Simulation summary

At the PBE+D3(BJ) level, Au2TlGa3 (Fmm2) (remark: doubtful: it includes the strain energy of another functional's geometry) shows a mixing enthalpy with respect to I4/mcm AuTl2 and I4/mcm AuGa2 of 46.94 meV/atom.
According to LAK, AuTlGa (Imma, orthorhombic) (remark: doubtful: it includes the strain energy of another functional's geometry) has a mixing enthalpy with respect to I4/mcm AuTl2 and I4/mcm AuGa2 of 37.83 meV/atom.